Computed values

According to r²SCAN+rVV10, the (001) surface of Y3Pt2Ni (space group P21/m) (10.5 Å film) has a work function φ of 2.58 eV. According to r²SCAN0, a cobalt atom occupying a lithium lattice site (CoLi) (site 1 of 2) in BeLi2SiTe4 (space group I-4) (1/8 substitution) (remark: doubtful) has a theoretical maximum bandgap in the neighbourhood of the Fermi energy of 1.609 eV. At the GGA-PBEsol level, Co2Ti3Ge4 (space group C2/m) shows an electronic density of states near the Fermi level (within about 0.4 eV) of 0.711 states/eV per atom. According to r²SCAN+SOC, Ag substituting for In in Pt7In (space group Fm-3m) (1 in 4) (remark: doubtful: it includes the strain energy of another functional's geometry) has a substitutional energy of 1.37 eV.